Simulation summary

Be17Ta2 [R-3m, rhombohedral], neutral Be-site vacancy (10-fold site), cell size N_atoms = 38
functional: HISS
density of states within about 0.4 eV of the Fermi energy: 0.153 states/eV per atom

Ta2MoVS8 [Pmm2, orthorhombic], Cl atom occupying a S lattice site (next to 2 Ta and 1 V), doped with 6.25% chlorine
functional: vdW-DF-C09
density of states within about 0.4 eV of the Fermi energy: 0.522 states/eV per atom
cell spin magnetic moment: 0.001 μ_B
largest on-site spin moment: 0.001 μ_B

BaAu2Bi4 [P4_2/mnm, tetragonal], Mg atom occupying a Bi lattice site, doped with 12.5% magnesium
functional: rMGGAC
density of states within about 0.4 eV of the Fermi energy: 0.399 states/eV per atom

Sc4PdGa3 [Pmm2, orthorhombic], neutral C interstitial, cell size N_atoms = 32
functional: PBEsol
density of states within about 0.4 eV of the Fermi energy: 0.710 states/eV per atom

Ti2SiGe3 [C222, orthorhombic], neutral Si-site vacancy, cell size N_atoms = 36
functional: PBEsol
density of states within about 0.4 eV of the Fermi energy: 0.481 states/eV per atom

MnNi6Ga [P4/mmm, tetragonal], Fe atom occupying a Mn lattice site, substitution level 1/4
functional: PBEsol
density of states within about 0.4 eV of the Fermi energy: 0.974 states/eV per atom
degree of spin polarisation around E_F: -4.62 %
cell spin magnetic moment: 20.36 μ_B
largest on-site spin moment: 3.017 μ_B

ZrTaO4 [P-1, triclinic], Nb atom occupying a Zr lattice site, substitution level 1/6
functional: HSE06
density of states within about 0.4 eV of the Fermi energy: 0.162 states/eV per atom

L12 Ni3Ge [Pm-3m], Mn substituting for Ge, 1 in 8
functional: r2SCAN
density of states within about 0.4 eV of the Fermi energy: 0.598 states/eV per atom
degree of spin polarisation around E_F: -25.61 %
cell spin magnetic moment: 8.56 μ_B
largest on-site spin moment: 3.780 μ_B

Zn2Ge2TeSe [Pm]
functional: r2SCAN
remark: doubtful: this method may have relaxed the cell to another structure than the given one
density of states within about 0.4 eV of the Fermi energy: 0.322 states/eV per atom
energy relative to the composition-weighted average of ZnGeTe and ZnGeSe in their P3m1 forms: 1.294 meV/atom

Zr3SnTe8 [P6_3mc, hexagonal], neutral Te-site vacancy (site 4 of 4), cell size N_atoms = 24
functional: MS-B86bl
density of states within about 0.4 eV of the Fermi energy: 0.364 states/eV per atom

Hf4InTe8 [R-3m], neutral Hf vacancy (site 2 of 2), 26-atom cell
functional: optB86b-vdW
density of states within about 0.4 eV of the Fermi energy: 0.401 states/eV per atom

BaMg4Ge3 [P4/mmm, tetragonal], neutral Mg antisite on the Ge site (8-fold site), cell size N_atoms = 32
functional: PBEsol
density of states within about 0.4 eV of the Fermi energy: 0.247 states/eV per atom

Sc5Ga2Te [Fmmm, orthorhombic], neutral Te-site vacancy, cell size N_atoms = 32
functional: r²SCAN-L
density of states within about 0.4 eV of the Fermi energy: 1.117 states/eV per atom

BaMg7Al5 [Cm, monoclinic]
functional: rSCAN
density of states within about 0.4 eV of the Fermi energy: 0.381 states/eV per atom

Mg4Ag4BiSb3 [I4mm, tetragonal]
functional: r2SCAN
density of states within about 0.4 eV of the Fermi energy: 0.143 states/eV per atom
energy relative to the composition-weighted average of MgAgBi and MgAgSb in their P4/nmm forms: 4.651 meV/atom

Nb3CAs [Cmcm]
functional: PBEsol
density of states within about 0.4 eV of the Fermi energy: 0.567 states/eV per atom